Calculated properties

| formula | symmetry | case | method | remark | result |
|---|---|---|---|---|---|
| alpha-cristobalite SiO2 (101) surface bearing 4.9 F per square nanometre | - | ligand transfer F* + BCl3 → Cl* + BFCl2, which hands Cl to a top Si atom (originally bonded to 3 O and 1 F), surface area of 1.63 nm² per cell | ωB97M-V//r2SCAN+rVV10 with a CCSD(T) cluster correction | r2SCAN+rVV10 missed its lab check on barriers | energy barrier from the adsorbed state 1.59 eV; TS energy relative to separated reactants 1.25 eV; E_a,rev (from the adsorbed products) 1.61 eV; effective activation energy E_a,eff (largest uphill climb from any state to a later one, desorption included) 1.59 eV |
| fully strained (unrelaxed in-plane) epitaxial Ti layer on Rh(100) | - | - | r2SCAN+rVV10 | this method missed its lab check on wetting | differential formation energy per atom of monolayer 1, unstrained bulk metal reference (wetting if negative) -0.88 eV; energy per atom to add ML 2, referenced to strain-free bulk metal 0.02 eV; energy per atom to add ML 3, referenced to strain-free bulk metal 0.00 eV; areal energy cost of depositing the first monolayer from the bulk metal (negative if favorable) -1.96 J/m^2; E_b per atom at 1 ML vs. free atoms (positive = bound) 5.75 eV; energy per atom for the first ML to go subsurface, under the outermost substrate layer -0.95 eV |
| the reaction Ru(dmbd)(CO)* → Ru(dmbd)* + CO* on Ru(0001) | - | dmbd: 2,3-dimethylbutadiene | RPBE//rev-vdW-DF2 | this method puts whole depositions too far uphill | surface reaction energy ΔE, each adsorbate in its own cell -0.71 eV |
| substitutional H on an O site in amorphous gallium zinc oxide (Ga/Zn = 1/1) | - | defect charge 0, H bridging two Ga at 1.60 and 2.02 Å, H to nearest O 2.60 Å | r2SCAN meta-GGA | a learned potential made the glass | net Bader charge of H -0.45 e |
| AlMe2Cl adsorbed on hydroxylated bixbyite Y2O3(111), with 3.1 bridging OH per nm² | - | undissociated, 0.52 molecules/nm² | rev-vdW-DF2//r2SCAN+rVV10 | not checked against measurements; counts from the monomer, though the vapour can be largely dimers | adsorption energy (negative if bound) -2.97 eV |
| tetragonal MoSi2(112) slab with one atom of its terminating Si plane replaced by O | - | structural relaxation displaces oxygen from the site | rev-vdW-DF2 | - | height of O relative to the top atomic plane of the clean surface 0.39 Å; O displacement from the ideal lattice site 2.04 Å; nearest-neighbor O–Si distance 1.63 Å; nearest-neighbor O–Mo distance 2.07 Å; q_Bader(O) -1.32 e; largest shift in a host atom's position 0.57 Å |
| amorphous phase of In-Ga-Zn-O with 1:2:1 cation stoichiometry | - | Ga atom (neighbours O at 1.81, 1.81 and 1.85 Å; H at 1.71 Å; nearest metal Ga at 3.09 Å; 1.71 Å from the defect) at interstitial H (charge 0; as H on metal; nearest metals Ga at 1.7 Å, Ga at 2.7 Å, In at 2.9 Å, Ga at 3.0 Å and Ga at 3.1 Å) | r2SCAN meta-GGA | a learned potential made the glass; this method's Ga and In couplings were 30 to 70% too small in two measured radicals; the isotropic part lacks core polarization; this form is never the stable one in HSE06 | A_iso(⁶⁹Ga) -275 MHz; smallest-magnitude ⁶⁹Ga A-tensor principal value -196 MHz; intermediate-magnitude principal component of the gallium-69 hyperfine interaction -311 MHz; ⁶⁹Ga hyperfine principal value (largest in magnitude) -319 MHz |
| gaseous SiCl3(NHMe)⁻ | - | doublet, anion of: trichloro(methylamino)silane | ωB97X-D3(BJ) | - | widest angle at silicon between Si–Cl and Si–N bonds 108 ° |
| bixbyite In2O3 | Ia-3, No. 206 | N at the O position, charge +3, spin 1, about C1 symmetry, nucleus: In with 5 O at 2.09 to 2.17 Å, 2.58 Å from the atom with the most spin | HSE06 hybrid DFT | the isotropic part lacks core polarization | ¹¹⁵In hyperfine A-tensor eigenvalue with the smallest absolute value -22.3 MHz; intermediate-magnitude principal value of the ¹¹⁵In hyperfine tensor -35.6 MHz; A(¹¹⁵In) principal value (largest in magnitude) -36.7 MHz |
| amorphous phase of In-Ga-Zn-O with 3:1:2 cation stoichiometry | - | O atom (bonded to 1 In and 3 Zn at 1.95 to 2.39 Å), quenched sample no. 1, free of defects | r2SCAN with semicore states | such values missed their lab check; a learned potential made the glass; the sign means little, as η is near 1 | ¹⁷O C_Q 3.02 MHz |
| HfSiO4 | I41/amd, No. 141 | H_{i} diffusion, path: the lowest for long-range travel along one line, charge +1 | HSE06 hybrid DFT | not checked against measurements | lowest principal value of the elastic dipole difference, saddle point minus orientation-averaged ground state (positive = expansive) -1.5 eV; intermediate principal component of the activation elastic dipole, saddle point minus orientation-averaged ground state (positive if it expands the crystal) -0.6 eV; maximum eigenvalue of the elastic dipole difference P_saddle − ⟨P_gs⟩, with ⟨ ⟩ the average over orientations (positive = expansive) 2.0 eV |
| H-transfer step from adsorbed CH2NH to the Cu(111) surface, CH2NH* → CHNH* + H* | - | - | RPBE//rev-vdW-DF2 | not checked against measurements | surface reaction energy ΔE, each adsorbate in its own cell 0.73 eV |
| a-InGaZnO4 functionalized with OH at 6.9 groups/nm² | - | Cl atom (in ClHSi; bonded to Si; accepting an H bond from O) of the adsorbed product of the step O-H* + O-SiHCl2* → (O)2SiHCl* + HCl (earlier: SiHCl3 binds at O-H and loses Cl as HCl), adsorbed at a surface density of 0.86 × 10¹⁴ per cm² | r2SCAN ΔSCF on r2SCAN+rVV10 geometries | not checked against measurements; one small patch, and a learned potential made the glass; the surface is metastable, as it has a lower form; the product may have lower forms | Cl 2p3/2 binding energy shift relative to Cl bonded to Si in gas-phase SiHCl3 -2.08 eV; initial-state component of the Cl 2p3/2 binding energy shift with respect to Cl bound to Si in gaseous SiHCl3 -0.86 eV; final-state relaxation contribution to the Cl 2p3/2 chemical shift from chlorine bonded to silicon in the free SiHCl3 molecule -1.22 eV |
| amorphous HfO2 with 6.7 OH per 100 Å² of surface | - | reaction [C5H7O2]* + HfCp(NMe2)3 → NMe2* + [C5H7O2]Hf(C5H5)(NMe2)2* (HfCp(NMe2)3 = (cyclopentadienyl)tris(dimethylamido)hafnium) at a full inhibitor layer of acetylacetone (enol) (bound by Hacac + OH* → C5H7O2* + H2O; 3.3 per nm²), less one molecule per cell,, A = 1.19 nm² per cell | optB88-vdW//r2SCAN+rVV10 | not checked against measurements; a higher saddle may lie on the way; from a constrained structure, not a true saddle; one patch of a glass that a learned potential made | TS energy relative to separated reactants 1.72 eV; reaction barrier from the adsorbed state 2.70 eV |
| gaseous Ru(CO)3(PF3) | - | name: tricarbonyl(trifluorophosphine)ruthenium | binary-encounter-Bethe (BEB) theory on Hartree-Fock orbitals with an ωB97M-V threshold | not checked against measurements; Hartree-Fock's electronic state may differ from DFT's | maximum total electron-impact ionization cross section 17.3 Å²; electron energy at the peak of the ionisation cross section 100 eV |
| Al3YN4 | Cm, No. 8 | Ni at the Y position, ordered alloy | HSE06 hybrid DFT | this method missed its lab check on levels | emission FWHM at 300 K for electron capture in charge state 0 0.56 eV |
| reaction In(NH2)(g) + e⁻ → In(g) + NH2⁺(g) + 2e⁻ | - | - | ωB97M-V//ωB97X-D3(BJ) | not checked against measurements | 0 K thermochemical threshold energy 14.15 eV |
| O-transfer step from adsorbed PFO to the Rh(211) surface, PFO* → PF* + O* | - | - | rev-vdW-DF2 | the barrier may be too low, as DFT didn't follow the whole path | O-P bond length in the transition state (breaking bond) 2.39 Å; transition-state imaginary-mode wavenumber with immobile slab atoms, sign dropped 164 cm^-1; q_Bader(ads) at the TS -0.48 e; zero-point energy correction to the forward activation energy -0.02 eV |
| layered hexagonal AlN alloyed with In (33.3% of the cation sublattice), flat layers imposed | - | epitaxially strained to the (0001) plane of the wurtzite phase at +2% biaxial strain, single Al32In16N48 SQS | HSE06 on r2SCAN+rVV10 geometries | not checked against measurements | ΔE relative to the wurtzite film 393.3 meV per formula unit |
| initially bare Ge(100), with buckled dimers (p(2×2)), after adsorbing 1.6 Br per nm² | - | 1.28 nm² cell | HSE06//r2SCAN+rVV10 | r2SCAN+rVV10 missed its lab check on level shifts | shift of the vacuum level from the unmodified surface, relative to the potential deep in the slab 0.50 eV |
| the reaction WOF* → WO* + F* on W(110) | - | - | harmonic transition-state theory on r2SCAN+rVV10//rev-vdW-DF2 | the same calculation in rev-vdW-DF2 missed its lab check on barriers | base-10 logarithm of the forward reaction rate constant in s⁻¹ at 200 °C -1.4; base-10 logarithm of the forward reaction rate constant in s⁻¹ at 300 °C 1.0; base-10 logarithm of the forward reaction rate constant in s⁻¹ at 400 °C 2.7; log10 k_b (s⁻¹ per site, unit coverages) at 300 °C 10.6 |
| Y,Sc-codoped m-Hf0.5Zr0.5O2 (P21/c), 6.25% Y and 6.25% Sc per cation site, compensating V_O on 3.12% of O sites | - | cell and ions relaxed to zero stress, single Hf14Zr14Y2Sc2O62 SQS cell | GGA-PBEsol | not checked against measurements | average high-frequency dielectric constant ε_∞ 4.97 |
| one Cu adatom on unsupported graphene with one missing C atom, under 4% biaxial tension | - | as adsorbed, periodic sheet model with 71 atoms | r2SCAN+rVV10 | - | work function on the side with the atom 4.51 eV |
| sinoite (Si2N2O) | - | complex of a Si vacancy and F at the O position, charge -2, spin 1/2, about C1 symmetry, nucleus: N with 2 Si at 1.68 Å, with the most spin | HSE06 hybrid DFT | - | PAW-sphere p spin population of the atom 0.507 electrons |
| the gas-phase dissociative ionization e⁻ + MoO(NH2)2 → Mo(NH2)2 + O⁺ + 2 e⁻ | - | - | r2SCAN-D4//ωB97X-D3(BJ) | not checked against measurements; a ground state's spin is unsure | 0 K thermochemical threshold energy 20.25 eV |
| slab model of the orthorhombic Pca21 ZrO2 (111) surface (free-standing, 2 cation layers) | - | polar axis [001], H2O-covered surfaces (4 H2O/46 Å² each) | HSE06 on r2SCAN+rVV10 geometries | not checked against measurements; some molecules are loosely bound and turn easily; sensitive to the arrangement of H; the k-mesh can miss a band edge | ionization potential (IP) on the positive-polarization side 6.49 eV; IP on the negative side of the polarization 6.87 eV; electron affinity of the positive polar surface 0.99 eV; E_ea (negatively polarised face) 1.36 eV; computed bandgap energy (counting any surface states) 5.5 eV |
| Pt(MeCp)Me3 adsorbed on β-Si3N4(0001) with 6.0 F and 6.0 NH per nm² | - | undissociated, 0.67 molecules/nm² | ωB97M-V//r2SCAN+rVV10 | not checked against measurements | adsorption energy (negative if bound) -0.66 eV |
| TiNF2* decomposition to TiF2* + N* on the mixed N–Ti termination of TiN(100) | - | - | optB88-vdW//rev-vdW-DF2 | the same calculation in rev-vdW-DF2 missed its lab check | barrier height from the adsorbed reactant to the transition state 2.84 eV |
| W-terminated WC-type WC(0001) / fcc Rh(111) junction | - | listed bottom to top, common cell with 13:16 surface unit cells, peak strain 1.2%, successive crystals' close-packed directions rotated 14° | PBEsol + Landauer transport | the same calculation in r2SCAN missed its lab check on sharp joins of pure metals; an idealized interface; a lower structure may exist | RA 4.59 fΩ m²; average reflected fraction of electrons incident from the lower WC crystal 37.9 %; 1 − T̄ for electrons incident from the upper Rh (T̄ = mean transmission probability) 93.6 %; Landauer conductance per unit area 0.1432 ×10¹⁵ S/m² |
| hydroxylated anatase TiO2(001) [4.7 terminal OH nm⁻², 4.7 OH nm⁻² → Cl] | - | surface area of 1.28 nm² per cell | rev-vdW-DF2//r2SCAN+rVV10 | - | shift of the vacuum level from the unmodified surface, relative to the potential deep in the slab 0.73 eV |
| [Al(HO2)(H2O)5]²⁺ in aqueous solution | - | octahedral, singlet, ligand bound by 1 O, protonated at O; ligand, in any protonation state: peroxide | B3LYP-D4/C-PCM with no outer waters | - | largest harmonic vibrational wave number ν̃ 3810 cm^-1 |
| amorphous In-Ga-Zn oxide (In:Ga:Zn = 2:1:2) | - | O atom (bonded to 1 In, 1 Ga and 1 Zn; 2.72 Å from the defect) at an O vacancy holding one H (charge -1; as H on metal; the missing O was bonded to 2 In and 2 Zn; nearest metals Zn at 2.0 Å, In at 2.1 Å, In at 2.3 Å, Zn at 2.4 Å and Ga at 2.7 Å) | r2SCAN meta-GGA | not checked against measurements; a learned potential made the glass; it may ionize in a larger cell; metals trap two of the electrons, and in HSE06 such forms are almost never as stable as charge +1; without the cell's charged background, about 0.2 eV higher per unit of positive charge; with the core hole its sign may differ | initial-state O 1s core-level shift (CLS) from the mean O binding energy in the defect-free film 0.06 eV; defect-induced initial-state shift in the O 1s binding energy of the same atom 0.50 eV |